Calculations on W<sub>2</sub>S<sub>2</sub>SeTe (P3m1) with PBE0@PBE yield a calculated largest eigenvalue gap in the neighborhood of the Fermi level of 1.655 eV and a calculated energy gap between occupied and unoccupied states of 1.655 eV.